CH₃OH* dissociation into CH₃* and OH* on F-precovered Mo(110) (10.7 F/nm²) (lateral cell area: 1.12 nm²) was studied in rev-vdW-DF2 (remark: the layer has a lower arrangement that the search missed; counts from the reactant's rearranged layer; the top may be too high, as its layer is in a higher form than the reactant's), where its C-O distance in the transition state (breaking bond) equals 2.24 Å, its magnitude of the transition state's imaginary frequency (rigid slab) equals 258 cm-1, its net Bader charge on the adsorbate in the transition state equals -0.27 e and its zero-point correction to the forward barrier equals -0.18 eV.